Calculated properties

* TaSbSe5 (Pm): PBEsol theoretical band gap 0.00 eV